According to HSEsol, HfMn2P2 [I4/mmm, no. 139] has a volume of 12.5 Å³/atom.
At the PBEsol level, RbAgRuCl6 [P312] (on the lattice of KAgRuCl6) shows a largest spin moment on one atom of 1.185 μB.
At the PET-OMat-S (machine-learned potential) level, RhIn2 [Fm-3m, no. 225] shows a bulk modulus of 91 GPa.
At the HSE06 level, SrRhAg2F8 [I-4m2, no. 119] shows a calculated band gap of 0.00 eV.